DFT results

With DFT-PBEsol, we obtain for BaCaAg2SeTeF2 (space group Imm2) an energy of mixing ΔE_mix (reference states: Ba₂Ag₂SeTeF₂ and Ca₂Ag₂SeTeF₂, both in space group P4mm) of 15.16 meV/atom.